a-SiO2 slab with 4.1 surface OH per nm², reaction O-H* + RuCp2 → O-Ru(C5H5)* + CpH (RuCp2 = bis(cyclopentadienyl)ruthenium) at a full inhibitor layer of (dimethylamino)trimethylsilane (bound by SiMe3(NMe2) + H* → SiC3H9* + C2H7N; 2.8 per nm²), 1.45 nm² slab cell, gas phase at 10 Pa by transition-state theory on ωB97M-V//r2SCAN+rVV10 (remark: not checked against measurements; one patch of a glass that a learned potential made; the slab has a lower form; with estimated vibrations) → kB T² d ln k/dT for the reaction from the adsorbed state at 250 °C 3.99 eV, log10(k/s⁻¹) from the adsorbed state at 250 °C -26.9, log10 of the reverse rate constant in s⁻¹ at 250 °C 4.1, log10 of the reaction probability per surface collision at 250 °C -38.0
β-Si3N4(0001) with 6.0 OH and 6.0 NH per nm², carrying the product of O-H* + Ru(tmm)(CO)3 → O-Ru(CO)3(tmm·H)*, reaction Ru(CO)3(tmm·H)* + H2 → Ru(CO)2(tmm·H)(H2)* + CO, 1.50 nm² slab cell, gas phase at 10 Pa by transition-state theory on ωB97M-V//r2SCAN+rVV10 (remark: not checked against measurements; a lower path may exist; the ligand could probably leave far faster unaided; the slab has a lower form) → kB T² d ln k/dT for the reaction from the adsorbed state at 250 °C 0.94 eV, log10(k/s⁻¹) from the adsorbed state at 250 °C 4.4, log10 of the reverse rate constant in s⁻¹ at 250 °C 9.5, log10 of the reaction probability per surface collision at 250 °C -8.3